Simulation summary

When CrOBr (Pmmn) is calculated with r²SCAN+U+rVV10 (remark: the magnetic order is undecided), the total magnetic moment per atom is 1.00 μ_B/atom. When AuRbF4 (I4/mcm) is calculated with r²SCAN, the total magnetic moment per atom is 0.00 μ_B/atom. We ran r²SCAN+rVV10 on K3ZnNO3Cl4 (Pnma) and found that its total magnetic moment per atom is 0.00 μ_B/atom. We ran r²SCAN+rVV10 on BeNiV2C2 (P-4m2) and found that its total magnetic moment per atom is 0.00 μ_B/atom. We ran r²SCAN+U on CeAgCs2I6 (Fm-3m) (remark: the magnetic order is undecided) and found that its total magnetic moment per atom is 0.10 μ_B/atom. When Ba4LiSbSe3 (P6_3/mmc) is calculated with r²SCAN, the total magnetic moment per atom is 0.00 μ_B/atom. We ran r²SCAN+rVV10 on Pt2Na3RbC4 (Pm) and found that its total magnetic moment per atom is 0.00 μ_B/atom. We ran r²SCANh on Ba2CaTeO6 (Fm-3m) and found that its total magnetic moment per atom is 0.00 μ_B/atom. When AuLaO2 (Cmcm) is calculated with r²SCAN+rVV10, the total magnetic moment per atom is 0.00 μ_B/atom. We ran r²SCAN on VNbSc2C4 (Pmmn) and found that its total magnetic moment per atom is 0.00 μ_B/atom. When TiMoB2 (Pmc21) is calculated with r²SCAN, the total magnetic moment per atom is 0.00 μ_B/atom. We ran GGA-PBE on Cs3VSe4 (I-43m) and found that its total magnetic moment per atom is 0.00 μ_B/atom.